{"formula": "monoclinic HfO2", "sg": "P21/c", "case": "Sc on Hf's site next to interstitial Cu, in its lowest form at each charge", "xc": "DD-r²SCAN", "remark": "the supercell may bias an open shell's anisotropy; not checked against measurements", "minimum eigenvalue of the elastic dipole tensor P(q = +1), electron chemical potential at the VBM (positive for a defect that expands the host) [eV]": -0.1, "middle of the three eigenvalues of the elastic dipole P, charge state q = +1, Fermi level pinned at the VBM, P > 0 for expansion [eV]": 6.9, "highest principal component of the elastic dipole tensor, P_max (charge state +1, Fermi level at the valence band maximum, positive for expansion of the host) [eV]": 12.2}